First-principles data

- gas-phase reaction PH2(CF3) → PH + CHF3: CCSD(T)//ωB97M-V (remark: not checked against measurements; the products need a change of spin) activation enthalpy at 298 K (one step) 303.6 kJ/mol
- gas-phase reaction BH2(OEt) → BH2(OH) + C2H4: CCSD(T)//PBE0-D3(BJ) (remark: not checked against measurements) activation enthalpy at 298 K (one step) 270.8 kJ/mol
- gas-phase reaction AsH2(OEt) → AsH3 + MeCHO: r²SCAN-D4//PBE0-D3(BJ) (remark: not checked against measurements) activation enthalpy at 298 K (one step) 269.5 kJ/mol
- the gas-phase protolysis SiCl(CH3)3 + HCl → SiCl2(CH3)2 + CH4: r²SCAN-D4//ωB97X-D3(BJ) (remark: the same calculation in ωB97M-V missed its lab check on activation energies) activation enthalpy at 298 K (from separated reactants, singlet path) 134.5 kJ/mol
- gas-phase reaction TiCp2Me2 + H2O → TiCpMe2(OH) + CpH: ωB97M-V//PBE0-D3(BJ) (remark: not checked against measurements; the barrier from the reactants' complex may be much higher) activation enthalpy at 298 K (one step, from separated reactants) 97.9 kJ/mol, Gibbs energy of activation at 298 K and 1 bar (one step, from separated reactants) 139 kJ/mol, Gibbs energy of activation at 500 K and 1 bar (one step, from separated reactants) 167 kJ/mol, Gibbs energy of activation at 700 K and 1 bar (one step, from separated reactants) 195 kJ/mol
- the gas-phase oxidative addition Ru(PhEt) + HI → RuH(PhEt)I, PhEt: ethylbenzene: r²SCAN-D4//ωB97X-D3(BJ) (ωB97X-V for some structures) (remark: the same calculation in ωB97M-V missed its lab check on activation energies) activation enthalpy at 298 K (from separated reactants, triplet path) -78.5 kJ/mol
- gas-phase reaction Al(CH3CH(CH3)O)(N(CH3)2)2 → AlH(N(CH3)2)2 + CH3C(CH3)O: optB88-vdW//PBE0-D3(BJ) (remark: the same calculation in ωB97M-V missed its lab check on main-group barriers; the saddle lies below the separated products) activation enthalpy at 298 K (one step) 134.1 kJ/mol
- gas-phase reaction Mo(CO)5 + Si(OH)2(OSiH3)2 → MoH(OSi(OH)(OSiH3)2)(CO)5, second reactant: a molecular model of a geminal silanol; surface modeled: silica: r²SCAN-D4//ωB97X-D3(BJ) (remark: not checked against measurements) activation enthalpy at 298 K (from separated reactants, singlet path) 59.2 kJ/mol
- gas-phase reaction Ta(CH3)3Cl2 → Ta(CH2)(CH3)Cl2 + CH4: PBE0-D3(BJ) (remark: the same calculation in ωB97M-V missed its lab check on main-group barriers) activation enthalpy at 298 K (one step) 153.9 kJ/mol, activation entropy at 298 K and 1 bar (one step) 2 J/(mol K)
- gas-phase reaction SnH3Et → SnH4 + C2H4: r²SCAN-D4//PBE0-D3(BJ) (remark: not checked against measurements) activation enthalpy at 298 K (one step) 330.3 kJ/mol
- the gas-phase reaction Sn(NEt2)4 + HF → SnF(NEt2)3 + HNEt2: ωB97M-V//PBE0-D3(BJ) (remark: not checked against measurements; the reactants first form a complex; the barrier from the reactants' complex may be much higher) activation enthalpy at 298 K (one step, from separated reactants) -53.0 kJ/mol, Gibbs energy of activation at 298 K and 1 bar (one step, from separated reactants) -5 kJ/mol, Gibbs energy of activation at 500 K and 1 bar (one step, from separated reactants) 28 kJ/mol, Gibbs energy of activation at 700 K and 1 bar (one step, from separated reactants) 60 kJ/mol
- gas-phase reaction Al(N(CH3)2)3 → AlH(N(CH3)2)2 + CH3NCH2: PBE0-D3(BJ) (remark: the same calculation in ωB97M-V missed its lab check on main-group barriers; the saddle lies below the separated products) activation enthalpy at 298 K (one step) 174.4 kJ/mol, activation entropy at 298 K and 1 bar (one step) 15 J/(mol K)
- the gas-phase reaction Pd(acac)2 + HF → PdF(acac) + Hacac, acac: acetylacetonato: CCSD(T)//PBE0-D3(BJ) (remark: not checked against measurements; the saddle lies below the separated products; the barrier from the reactants' complex may be much higher) activation enthalpy at 298 K (one step, from separated reactants) 74.3 kJ/mol
- the gas-phase reaction Si(CH3)3(NHSi(CH3)3) + Si(OH)(OSiH3)3 → Si(OH)(CH3)3 + Si(CH3)3(NHSi(OSiH3)3), second reactant: a molecular model of a lone silanol; surface modeled: silica: ωB97M-V//ωB97X-D3(BJ) (remark: not checked against measurements) activation enthalpy at 298 K (from separated reactants, singlet path) 84.5 kJ/mol
- gas-phase reaction InBr3 + H2S → InBr2(SH) + HBr: ωB97M(2)//PBE0-D3(BJ) (remark: not checked against measurements; the saddle lies below the separated products; the barrier from the reactants' complex may be much higher) activation enthalpy at 298 K (one step, from separated reactants) 19.8 kJ/mol
- gas-phase silylation MoO2(acac)2 + SiH4 → MoO2(SiH3)(acac) + Hacac, Hacac: acetylacetone (enol), acac: acetylacetonate: r²SCAN-D4//ωB97X-D3(BJ) (ωB97X-V for some structures) (remark: not checked against measurements) activation enthalpy at 298 K (from separated reactants, singlet path) 184.4 kJ/mol